Calculated properties

When the band of the O-H stretch of OH bonded to two Hf (2 modes per cell) at the reacting site before the step O-H* + RuCp2 → O-Ru(C5H5)* + CpH on hydroxylated monoclinic HfO2(-111), with 2.3 terminal OH and 2.3 bridging OH per nm² (1.3 nm² cell) is calculated with rev-vdW-DF2 (remark: such values missed their lab check in r2SCAN+rVV10), the harmonic band position averaged over modes with intensities as weights is 3634 1/cm.
We ran r²SCAN+rVV10 on single B atom on free-standing 1H-MoS2 (monolayer), O_S substitutional defect on the upper face (where it lands from below) (remark: bonds of the sheet break open) and found that its out-of-plane height above the sheet mid-plane is -1.55 Å, its atoms-in-molecules (Bader) charge of the boron atom is 1.19 e, its magnetic moment of B inside the projector-augmented-wave sphere is 0.03 μB, its minimum B(guest)–S(sheet) distance is 1.84 Å, its minimum B(guest)–Mo(sheet) distance is 2.12 Å and its maximum displacement of the membrane atoms is 0.63 Å.
We ran r²SCAN+rVV10 on Ca on Al's site in In3AlAs4 (P-43m) (an ordered alloy) and found that its QTAIM charge of the Ca atom with the defect in the -1 charge state is 1.42 e.
We ran HISS on As on O's site in wurtzite ZnO (P63mc) (net spin 1 μB at charge +4 and 0 μB at charge +3) (remark: it has rearranged away from the named sites; one charge is never the lowest (negative U); the same atoms are lower as another defect; an unsure charge correction; such values missed their lab check) and found that its ΔE_rel at q = +4, initial geometry q = +3 is 0.98 eV, its Huang-Rhys parameter for charge state +4, from the relaxed geometry of charge state +3 is 38, its effective vibrational energy ħΩ of the charge +4 state along the +4/+3 configuration coordinate is 22 meV, its ΔE_rel at q = +3, initial geometry q = +4 is 1.07 eV, its Huang-Rhys parameter for charge state +3, from the relaxed geometry of charge state +4 is 38 and its effective vibrational energy ħΩ of the charge +3 state along the +4/+3 configuration coordinate is 25 meV.
When the reaction Ta-N + CH3OH → Ta-OCH3 + H-N of one molecule with one Ta-N bond in Ta3N5 in the amorphous state (at one 1.98 Å bond picked for a low transition state, with the attacked Ta bonded to 5 N, and the leaving N to 3 Ta at angles of 95° and 159° to the bond, with the molecule beside it, before it reacts) is calculated with r²SCAN+rVV10 (remark: a learned potential made the glass; other bonds change too), the d(Ta–N) between the attacked and leaving atoms is 2.00 Å, the interatomic distance from the attacked Ta center to the O of the reacting molecule is 4.85 Å, the r(O_mol···H_transferred) is 1.04 Å and the r(leaving N···transferred H) is 4.84 Å.
When a 3-atom Mo cluster on α-cristobalite SiO2(101) with 2.4 OSiMe3 and 2.4 OH per nm² (lowest flat-lying form) is calculated with r²SCAN+rVV10 (remark: may include a change of the surface itself; an atom lies within the surface), the Bader charge transfer from the cluster to the support (positive when the cluster loses electrons) is 0.38 e and the E_adh (vs. isolated cluster at its as-adsorbed geometry, positive if bound) is 1.40 eV.
When the vacancy–manganese complex (v_W–Mn_W) in alpha-tungsten (in the lowest form on its migration path) is calculated with RPBE (remark: the same calculation in PBEsol missed its lab check), the Ω_rel is -8.2 Å3.
We ran r²SCAN+rVV10 on rescaled r²SCAN geometries on P bound to the O vacancy in ruthenium(IV) oxide (#136) (remark: not checked against measurements; run without spin, though r2SCAN would give the crystal moments) and found that its log₁₀ c_v for 50% P trapping at 100 °C (c_v in vacancies per host atom) is -29.6, its log₁₀ c_v for 50% P trapping at 400 °C (c_v in vacancies per host atom) is -16.5 and its log₁₀ c_v for 50% P trapping at 800 °C (c_v in vacancies per host atom) is -10.5.
We ran DD-PBE0 on HSE06 geometries on Ge on Ga's site next to interstitial N in wurtzite GaN (P63mc) (charge +1, spin 1/2, about C1 symmetry, nucleus: Ga with 4 N at 1.91 to 1.94 Å, 2.64 Å from the atom with the most spin) and found that its ⁶⁹Ga quadrupole coupling constant is 28.7 MHz and its atomic spin population (Voronoi partitioning) is 0.017 electrons.
We ran rev-vdW-DF2 on the SiF2N(CH3)2/HfSi(210) adsorption system (Si-terminated surface, crystal axes chosen so that b < c < a) and found that its nearest-neighbour N_ads–Hf_surf distance is 2.39 Å, its nearest-neighbour Si_ads–Hf_surf distance is 2.64 Å, its nearest-neighbour F_ads–Hf_surf distance is 2.46 Å, its C–N bond length in the adsorbate is 1.49 Å, its N–Si bond length in the adsorbate is 1.87 Å and its maximum Si–F bond distance in the adsorbate is 1.73 Å.
When a vacancy of In beside an adatom of H in free-standing monolayer InSe is calculated with r²SCAN+rVV10 (remark: a lower bound, as the guest's own compounds aren't counted; not checked against measurements), the energy of formation when neutral, indium-rich, taking hydrogen from H2 gas is 2.07 eV and the energy of formation when neutral, selenium-rich, taking hydrogen from H2 gas is 0.87 eV.
We ran optB88-vdW//rev-vdW-DF2 on the surface reaction SiH2I2* → SiH2I* + I* over Si-terminated TaSi2(10-12) with a preadsorbed I density of 6.5 per nm² (1.53 nm² cell) (remark: the same calculation in rev-vdW-DF2 missed its lab check on clean surfaces' barriers; the barrier may be far too high, as the path may not begin at the reactant's lowest pose; the layer rearranges into a higher form than its reference, and a lower one may exist; the search may have missed a lower arrangement of the layer; it binds differently on the clean surface) and found that its E_TS(covered) − E_TS(clean), both relative to the gas phase is 2.66 eV.